We ran MACE-MPA-0 (machine-learned potential) on Li$_{3}$GaP$_{2}$O$_{8}$ (space group C2/m) and found that its bulk modulus B$_{0}$ is 93 GPa.
We ran rVV10 on La$_{4}$AsPI$_{4}$ (space group C2/m) and found that its wavenumber of the lowest-lying optical phonon at the Brillouin zone centre (negative if imaginary) is 54.09 cm^-1.
We ran HSE06 on intermetallic BaMgAu$_{2}$ (space group R-3m) and found that its wavenumber of the lowest-lying optical phonon at the Brillouin zone centre (negative if imaginary) is 63.99 cm^-1.
We ran GFN1-xTB (tight binding) on Pb3HgSe4 (space group P4/mmm) and found that its elastic constant C$_{44}$ is 18.58 GPa, its isotropic Poisson ratio (VRH) is 0.288, its v$_{L}$ (polycrystal) is 3.951 km s⁻¹, its isotropic aggregate V$_{S}$ is 2.156 km s⁻¹ and its θ$_{D}$^el is 243.4 K.
We ran PBEsol on SrMg$_{2}$AsP (space group P-3m1) (2:2 superlattice) and found that its bulk modulus B$_{0}$ is 54 GPa.
When ZrMo2O8 (space group C2/c) (+2% uniaxial strain along [100], other dimensions held) is calculated with GW (G0W0 from r²SCAN), the calculated minimum direct energy gap is 4.662 eV.
When Li3Rh6SiGe2 (space group Immm) is calculated with r2SCAN, the volume is 12 Å³ per atom.
We ran PBEsol on Sc$_{4}$Mo$_{2}$AsTe (space group Cmmm) and found that its wavenumber of the lowest-lying optical phonon at the Brillouin zone centre (negative if imaginary) is -119.0 cm^-1.